DFT results

## BaNb2Si4O14 (space group Cmm2)
r²SCAN results
E_f: -3.05 eV per atom

## rhombohedral Nb2CH (space group R-3m, rhombohedral)
r²SCAN results
net magnetization: 0.00 μB/atom

## orthorhombic Be2B2O5 (space group Cmc2_1, orthorhombic), temperature: 300
Boltzmann equation in PET-MAD, on a structure that the potential relaxed and DFT didn't results
fractional contribution of the wave-like channel to κph at room temperature from the BTE using a machine-learning potential (MLP): 0.72 %
Γ_4ph/Γ_total of heat-carrying modes (300 K, BTE, ML potential): 2.1 %
cutoff MFP giving half of the total lattice thermal conductivity at room temperature by the BTE with a machine-learned force field: 120.5 nm
κph(300 K) along a from Boltzmann transport with a machine-learned force field: 47.83 W/m-K
bb component of the lattice thermal conductivity tensor at room temperature (BTE with MLIP force constants): 59.41 W/m-K
c-axis lattice thermal conductivity at room temperature from the Boltzmann transport equation with a machine-learned potential: 80.71 W/m-K

## orthorhombic ordered GeSe0.5S0.5 (space group Pmc2_1, orthorhombic)
r²SCAN+D4 results
phonon thermal conductivity κph in the direction where it is highest, from the Boltzmann equation with r2SCAN at room temperature: 9.67 W/m-K